First-principles data

formula, symmetry, system, functional, computed energy band gap [eV], observed
Au2SrSnO4, P-3m1, -, DFT (PBE), 0.0, -
SiGe, Ama2, "uniaxial ε_[010] = +2%, ε_⊥ = 0", DFT (r2SCAN), 0.6, "Si0.5Ge0.5 (alloy, amorphous): optical gap = 1.43 eV (film, hydrogenated a-Si,Ge:H, about 50 at.% Ge, magnetron sputtered, Tauc plot)"